Simulation summary

According to transition-state theory with Eckart tunneling on PBE0-D3(BJ)//ωB97X-D3(BJ), the gas-phase protolysis Ni(CH2CHCH2)Cp + HBr → NiCpBr + CH3CHCH2 (remark: the same calculation in ωB97M-V missed its lab check on rates; needs a change of spin, so may be far slower; another path, which needs no crossing of spins, may set the rate) has a log10 k (k in cm³ molecule⁻¹ s⁻¹, 100 °C, triplet path, high-pressure limit) of -19.9, a log10 k (k in cm³ molecule⁻¹ s⁻¹, 200 °C, triplet path, high-pressure limit) of -18.1, a log10 k (k in cm³ molecule⁻¹ s⁻¹, 300 °C, triplet path, high-pressure limit) of -17.0 and a log10 k (k in cm³ molecule⁻¹ s⁻¹, 400 °C, triplet path, high-pressure limit) of -16.1.

According to transition-state theory with Eckart tunneling on PBE0-D3(BJ)//ωB97X-D3(BJ), the gas-phase protolysis SiH2I2 + CH3CH2OH → SiHI2OCH2CH3 + H2 (remark: the same calculation in ωB97M-V missed its lab check on rates) has a base-10 logarithm of the limiting high-pressure rate constant k∞ in cm³ molecule⁻¹ s⁻¹ at 100 °C of -28.7, a base-10 logarithm of the limiting high-pressure rate constant k∞ in cm³ molecule⁻¹ s⁻¹ at 200 °C of -26.0, a base-10 logarithm of the limiting high-pressure rate constant k∞ in cm³ molecule⁻¹ s⁻¹ at 300 °C of -24.1 and a base-10 logarithm of the limiting high-pressure rate constant k∞ in cm³ molecule⁻¹ s⁻¹ at 400 °C of -22.7.

According to transition-state theory with Eckart tunneling on CCSD(T)//ωB97X-D3(BJ), the gas-phase reaction MoF6 + CH3SH → Mo(CH3S)F5 + HF (remark: the same calculation in ωB97M-V missed its lab check on rates; its basis overbinds saddles with such heavy atoms, so the barrier is probably too low) has a base-10 logarithm of the limiting high-pressure rate constant k∞ in cm³ molecule⁻¹ s⁻¹ at 100 °C of -23.3, a base-10 logarithm of the limiting high-pressure rate constant k∞ in cm³ molecule⁻¹ s⁻¹ at 200 °C of -21.4, a base-10 logarithm of the limiting high-pressure rate constant k∞ in cm³ molecule⁻¹ s⁻¹ at 300 °C of -20.1 and a base-10 logarithm of the limiting high-pressure rate constant k∞ in cm³ molecule⁻¹ s⁻¹ at 400 °C of -19.2.

According to transition-state theory with Eckart tunneling on PBE0-D3(BJ)//ωB97X-D3(BJ), the gas-phase abstraction SiH2Cl2 + Br → SiHCl2 + HBr has a base-10 logarithm of the limiting high-pressure rate constant k∞ in cm³ molecule⁻¹ s⁻¹ at 100 °C of -10.5, a base-10 logarithm of the limiting high-pressure rate constant k∞ in cm³ molecule⁻¹ s⁻¹ at 200 °C of -10.4, a base-10 logarithm of the limiting high-pressure rate constant k∞ in cm³ molecule⁻¹ s⁻¹ at 300 °C of -10.4 and a base-10 logarithm of the limiting high-pressure rate constant k∞ in cm³ molecule⁻¹ s⁻¹ at 400 °C of -10.3.

According to transition-state theory with Eckart tunneling on ωB97M-V//ωB97X-D3(BJ), the gas-phase protolysis Ir(EtCp)(CO)2 + HI → IrI(CO)2 + EtCpH (EtCpH: 1-ethylcyclopentadiene) (remark: this method missed its lab check on rates) has a base-10 logarithm of the limiting high-pressure rate constant k∞ in cm³ molecule⁻¹ s⁻¹ at 100 °C of -28.0, a base-10 logarithm of the limiting high-pressure rate constant k∞ in cm³ molecule⁻¹ s⁻¹ at 200 °C of -25.1, a base-10 logarithm of the limiting high-pressure rate constant k∞ in cm³ molecule⁻¹ s⁻¹ at 300 °C of -23.1 and a base-10 logarithm of the limiting high-pressure rate constant k∞ in cm³ molecule⁻¹ s⁻¹ at 400 °C of -21.7.

According to transition-state theory with Eckart tunneling on r2SCAN-D4//ωB97X-D3(BJ), the vapor-phase ligand metathesis of TaBr5 with SiH2I2 giving TaBr4I and SiH2BrI (remark: not checked against measurements) has a base-10 logarithm of the limiting high-pressure rate constant k∞ in cm³ molecule⁻¹ s⁻¹ at 100 °C of -26.1, a base-10 logarithm of the limiting high-pressure rate constant k∞ in cm³ molecule⁻¹ s⁻¹ at 200 °C of -23.9, a base-10 logarithm of the limiting high-pressure rate constant k∞ in cm³ molecule⁻¹ s⁻¹ at 300 °C of -22.5 and a base-10 logarithm of the limiting high-pressure rate constant k∞ in cm³ molecule⁻¹ s⁻¹ at 400 °C of -21.5.

At the transition-state theory with Eckart tunneling on PW6B95-D3(BJ)//ωB97X-D3(BJ) level, the gas-phase reaction Rh(CH3O)2F4 + CH3OH → Rh(CH3O)3F3 + HF (remark: the same calculation in ωB97M-V missed its lab check on rates) shows a base-10 logarithm of the limiting high-pressure rate constant k∞ in cm³ molecule⁻¹ s⁻¹ at 100 °C of -18.1, a base-10 logarithm of the limiting high-pressure rate constant k∞ in cm³ molecule⁻¹ s⁻¹ at 200 °C of -17.2, a base-10 logarithm of the limiting high-pressure rate constant k∞ in cm³ molecule⁻¹ s⁻¹ at 300 °C of -16.5 and a base-10 logarithm of the limiting high-pressure rate constant k∞ in cm³ molecule⁻¹ s⁻¹ at 400 °C of -16.1.

At the transition-state theory with Eckart tunneling on CCSD(T)//ωB97X-D3(BJ) level, the gas-phase abstraction reaction of O atoms with IrH(CO)4 to give Ir(CO)4 and OH (remark: not checked against measurements; overstated, as the saddle lies below the reactants; strong spin-orbit coupling is left out; its basis overbinds saddles with such heavy atoms, so the barrier is probably too low) shows a base-10 logarithm of the limiting high-pressure rate constant k∞ in cm³ molecule⁻¹ s⁻¹ at 100 °C of -12.4, a base-10 logarithm of the limiting high-pressure rate constant k∞ in cm³ molecule⁻¹ s⁻¹ at 200 °C of -12.2, a base-10 logarithm of the limiting high-pressure rate constant k∞ in cm³ molecule⁻¹ s⁻¹ at 300 °C of -12.1 and a base-10 logarithm of the limiting high-pressure rate constant k∞ in cm³ molecule⁻¹ s⁻¹ at 400 °C of -12.0.

According to transition-state theory with Eckart tunneling on PBE0-D3(BJ)//ωB97X-D3(BJ), the gas-phase ligand exchange Cu(dmap)2 + SiH(CH3)3 → CuH(dmap) + Si(CH3)3(OCH(CH2N(CH3)2)(CH3)) (dmap: 1-dimethylamino-2-propoxide) (remark: not checked against measurements) has a base-10 logarithm of the limiting high-pressure rate constant k∞ in cm³ molecule⁻¹ s⁻¹ at 100 °C of -22.0, a base-10 logarithm of the limiting high-pressure rate constant k∞ in cm³ molecule⁻¹ s⁻¹ at 200 °C of -20.7, a base-10 logarithm of the limiting high-pressure rate constant k∞ in cm³ molecule⁻¹ s⁻¹ at 300 °C of -19.9 and a base-10 logarithm of the limiting high-pressure rate constant k∞ in cm³ molecule⁻¹ s⁻¹ at 400 °C of -19.3.

At the transition-state theory with Eckart tunneling on ωB97M-V//ωB97X-D3(BJ) level, the gas-phase abstraction Rh(Me-amd)(CO)2 + Cl → Rh(CH3NC(CH3)NCH2)(CO)2 + HCl (Me-amd: N,N'-dimethylacetamidinate) (remark: not checked against measurements; in ωB97M-V at 300 °C it's limited by collisions, so only an upper bound; overstated, as the saddle lies below the reactants) shows a base-10 logarithm of the limiting high-pressure rate constant k∞ in cm³ molecule⁻¹ s⁻¹ at 100 °C of -9.4, a base-10 logarithm of the limiting high-pressure rate constant k∞ in cm³ molecule⁻¹ s⁻¹ at 200 °C of -9.4, a base-10 logarithm of the limiting high-pressure rate constant k∞ in cm³ molecule⁻¹ s⁻¹ at 300 °C of -9.3 and a base-10 logarithm of the limiting high-pressure rate constant k∞ in cm³ molecule⁻¹ s⁻¹ at 400 °C of -9.3.

At the transition-state theory with Eckart tunneling on PBE0-D3(BJ)//ωB97X-D3(BJ) level, the gas-phase protolysis Pt(MeCp)(CH3)3 + PH3 → Pt(MeCp)(CH3)2(PH2) + CH4 (remark: the same calculation in ωB97M-V missed its lab check on rates) shows a base-10 logarithm of the limiting high-pressure rate constant k∞ in cm³ molecule⁻¹ s⁻¹ at 100 °C of -33.6, a base-10 logarithm of the limiting high-pressure rate constant k∞ in cm³ molecule⁻¹ s⁻¹ at 200 °C of -29.4, a base-10 logarithm of the limiting high-pressure rate constant k∞ in cm³ molecule⁻¹ s⁻¹ at 300 °C of -26.6 and a base-10 logarithm of the limiting high-pressure rate constant k∞ in cm³ molecule⁻¹ s⁻¹ at 400 °C of -24.6.

According to transition-state theory with Eckart tunneling on r2SCAN-D4//ωB97X-D3(BJ), the gas-phase protolysis Rh(EtCp)(chd) + HI → Rh(chd)I + EtCpH (EtCpH: 1-ethylcyclopentadiene, chd: 1,3-cyclohexadiene) (remark: the same calculation in ωB97M-V missed its lab check on rates) has a base-10 logarithm of the limiting high-pressure rate constant k∞ in cm³ molecule⁻¹ s⁻¹ at 100 °C of -18.1, a base-10 logarithm of the limiting high-pressure rate constant k∞ in cm³ molecule⁻¹ s⁻¹ at 200 °C of -17.2, a base-10 logarithm of the limiting high-pressure rate constant k∞ in cm³ molecule⁻¹ s⁻¹ at 300 °C of -16.6 and a base-10 logarithm of the limiting high-pressure rate constant k∞ in cm³ molecule⁻¹ s⁻¹ at 400 °C of -16.2.

According to transition-state theory with Eckart tunneling on PW6B95-D3(BJ)//ωB97X-D3(BJ), the gas-phase reaction WO(OH)2Cl2 + H2O → WO(OH)3Cl + HCl (remark: the same calculation in ωB97M-V missed its lab check on rates) has a base-10 logarithm of the limiting high-pressure rate constant k∞ in cm³ molecule⁻¹ s⁻¹ at 100 °C of -15.3, a base-10 logarithm of the limiting high-pressure rate constant k∞ in cm³ molecule⁻¹ s⁻¹ at 200 °C of -15.0, a base-10 logarithm of the limiting high-pressure rate constant k∞ in cm³ molecule⁻¹ s⁻¹ at 300 °C of -14.7 and a base-10 logarithm of the limiting high-pressure rate constant k∞ in cm³ molecule⁻¹ s⁻¹ at 400 °C of -14.5.

According to transition-state theory with Eckart tunneling on r2SCAN-D4//ωB97X-D3(BJ), the gas-phase ligand exchange MoO2I2 + Al(N(CH3)2)3 → MoO2(N(CH3)2)I + Al(N(CH3)2)2I (remark: not checked against measurements; overstated, as the saddle lies below the reactants; the pair may be trapped as a complex) has a base-10 logarithm of the limiting high-pressure rate constant k∞ in cm³ molecule⁻¹ s⁻¹ at 100 °C of -12.4, a base-10 logarithm of the limiting high-pressure rate constant k∞ in cm³ molecule⁻¹ s⁻¹ at 200 °C of -13.4, a base-10 logarithm of the limiting high-pressure rate constant k∞ in cm³ molecule⁻¹ s⁻¹ at 300 °C of -14.0 and a base-10 logarithm of the limiting high-pressure rate constant k∞ in cm³ molecule⁻¹ s⁻¹ at 400 °C of -14.4.

At the transition-state theory with Eckart tunneling on PBE0-D3(BJ)//ωB97X-D3(BJ) level, the protonolysis reaction Ti(CH3)Cl3 + CH3CH(CH3)OH → Ti(CH3CH(CH3)O)(CH3)Cl2 + HCl in the gas phase (remark: the same calculation in ωB97M-V missed its lab check on rates) shows a base-10 logarithm of the limiting high-pressure rate constant k∞ in cm³ molecule⁻¹ s⁻¹ at 100 °C of -16.2, a base-10 logarithm of the limiting high-pressure rate constant k∞ in cm³ molecule⁻¹ s⁻¹ at 200 °C of -16.1, a base-10 logarithm of the limiting high-pressure rate constant k∞ in cm³ molecule⁻¹ s⁻¹ at 300 °C of -16.0 and a base-10 logarithm of the limiting high-pressure rate constant k∞ in cm³ molecule⁻¹ s⁻¹ at 400 °C of -15.9.

At the transition-state theory with Eckart tunneling on r2SCAN-D4//ωB97X-D3(BJ) level, the gas-phase protolysis MoCl4 + CH3SH → Mo(CH3S)Cl3 + HCl (remark: the same calculation in ωB97M-V missed its lab check on rates) shows a base-10 logarithm of the limiting high-pressure rate constant k∞ in cm³ molecule⁻¹ s⁻¹ at 100 °C of -15.2, a base-10 logarithm of the limiting high-pressure rate constant k∞ in cm³ molecule⁻¹ s⁻¹ at 200 °C of -14.9, a base-10 logarithm of the limiting high-pressure rate constant k∞ in cm³ molecule⁻¹ s⁻¹ at 300 °C of -14.7 and a base-10 logarithm of the limiting high-pressure rate constant k∞ in cm³ molecule⁻¹ s⁻¹ at 400 °C of -14.5.